Computed values

Si7C (No. 215), point defect Si_C^0, periodic cell with 32 atoms by PBE → density of states within about 0.4 eV of the Fermi level 0.053 states/eV per atom
WN (P63mc), (10-10) surface, 10.1 Å film by PBE → density of states within about 0.4 eV of the Fermi level 0.620 states/eV per atom
ScTaC2 (scandium tantalum carbide) (No. 166), point defect Ti_Ta, 1 out of 7 by r2SCAN → density of states within about 0.4 eV of the Fermi level 0.158 states/eV per atom
α-Bi, point defect Pb_Bi, 12.5% Pb-doped by RPBE+SOC → density of states within about 0.4 eV of the Fermi level 0.460 states/eV per atom
MgCu2-type YFe2 by PBE → density of states within about 0.4 eV of the Fermi level 0.975 states/eV per atom, spin polarisation near the Fermi level -23.74 %, largest spin moment on one atom 1.930 μB; vs experimental value: ordered moment 1.77 μB (MgCu2 type, for Fe)
Hf3NbN4 (hafnium niobium nitride) (No. 221) by PBE → density of states within about 0.4 eV of the Fermi level 0.388 states/eV per atom
WCr2P3 (tungsten chromium phosphide) (No. 187), point defect P_Cr^0, periodic cell with 24 atoms by PBEsol → density of states within about 0.4 eV of the Fermi level 0.520 states/eV per atom
CoSi2 (cobalt silicide) (No. 139), -1.2% biaxial strain in the (001) plane by PBEsol → density of states within about 0.4 eV of the Fermi level 0.356 states/eV per atom
CuInSTe (No. 160), point defect Cd_Cu, 1 out of 7 by r2SCAN → density of states within about 0.4 eV of the Fermi level 0.256 states/eV per atom
ZrTaN2 (zirconium tantalum nitride) (No. 187), vanadium atom occupying a Zr lattice site, 1 out of 9 by PBE → density of states within about 0.4 eV of the Fermi level 0.347 states/eV per atom
PtBiSb (platinum bismuth antimonide) (No. 146) by r2SCAN → density of states within about 0.4 eV of the Fermi level 0.239 states/eV per atom
Pt3TeSSe4 (No. 8) by GFN1-xTB (tight binding) → density of states within about 0.4 eV of the Fermi level 0.188 states/eV per atom, highest zone-centre vibration of the computed cell 316.2 cm⁻¹
CuZnS2 (P3m1), Sb substituting for Cu, under +2% of biaxial strain in the (0001) plane, 1 in 9 by PBEsol → density of states within about 0.4 eV of the Fermi level 0.379 states/eV per atom
NiSbS (No. 198), point defect Al_Ni, 1 out of 8 by PBE → density of states within about 0.4 eV of the Fermi level 0.390 states/eV per atom
GeSi3C3Sn (P3m1), neutral C vacancy (next to 3 Si and 1 Sn), 32-atom cell by PBE → density of states within about 0.4 eV of the Fermi level 0.199 states/eV per atom
Fe4NiPd3B8 (Cm) by PBE (remark: doubtful) → density of states within about 0.4 eV of the Fermi level 0.388 states/eV per atom
MoCr3B4 (molybdenum chromium boride) (No. 38), point defect V_Cr^0 (site 2 of 2), periodic cell with 24 atoms by r2SCAN → density of states within about 0.4 eV of the Fermi level 0.508 states/eV per atom
Ti2CoNiSi8 (titanium cobalt nickel silicide) (No. 65) by LDA → density of states within about 0.4 eV of the Fermi level 0.389 states/eV per atom
Si5C3Sn2 (No. 8) by r2SCAN → density of states within about 0.4 eV of the Fermi level 0.173 states/eV per atom
Cu2NiTi3S8 (copper nickel titanium sulfide) (No. 166), point defect Pd_Cu, 1 out of 4 by PBEsol → density of states within about 0.4 eV of the Fermi level 0.446 states/eV per atom, spin polarisation near the Fermi level -0.18 %, net spin moment of the cell 1.014 μB, largest spin moment on one atom 0.630 μB
Ti2TaMoSe8 (titanium tantalum molybdenum selenide) (No. 25), point defect Mn_Ti (site 1 of 2), 1 out of 4 by PBE → density of states within about 0.4 eV of the Fermi level 0.398 states/eV per atom, spin polarisation near the Fermi level -9.43 %, net spin moment of the cell 2.925 μB, largest spin moment on one atom 3.125 μB
Sr3CdIrO6 (strontium cadmium iridium oxide) (No. 167), point defect Fe_Ir, 1 out of 4 by LDA (remark: doubtful) → density of states within about 0.4 eV of the Fermi level 0.377 states/eV per atom, spin polarisation near the Fermi level -42.54 %, net spin moment of the cell 4.692 μB
Al3NPSb (Cm) by r2SCAN → density of states within about 0.4 eV of the Fermi level 0.126 states/eV per atom
TaNb3Se8 (tantalum niobium selenide) (No. 156), point defect V_Se^0 (site 2 of 8), periodic cell with 36 atoms by optB88-vdW (remark: doubtful) → density of states within about 0.4 eV of the Fermi level 0.673 states/eV per atom
HfZr4Se10 (hafnium zirconium selenide) (No. 166), point defect V_Se^0 (site 3 of 5), periodic cell with 45 atoms by PBEsol → density of states within about 0.4 eV of the Fermi level 0.374 states/eV per atom
CaN2 (I4/mmm) by r2SCAN → density of states within about 0.4 eV of the Fermi level 0.454 states/eV per atom
SnSi5C3Ge3 (No. 1), point defect As_Ge (site 1 of 3), 1 out of 6 by PBEsol → density of states within about 0.4 eV of the Fermi level 0.144 states/eV per atom
Ru-Ni-Al compound RuNiAl4 (No. 166), point defect Pd_Ru, 1 out of 4 by LAK → density of states within about 0.4 eV of the Fermi level 0.449 states/eV per atom
Hf4N3 (I4/mmm) by r2SCAN → density of states within about 0.4 eV of the Fermi level 0.418 states/eV per atom
C15 TiCo2 (No. 227) by LDA → density of states within about 0.4 eV of the Fermi level 1.419 states/eV per atom
Ir-Cu-Al compound IrCu6Al (No. 166) by LDA → density of states within about 0.4 eV of the Fermi level 0.488 states/eV per atom
Li3Ga2 (R-3m), Sn substituting for Ga, 1 in 14 by PBE → density of states within about 0.4 eV of the Fermi level 0.172 states/eV per atom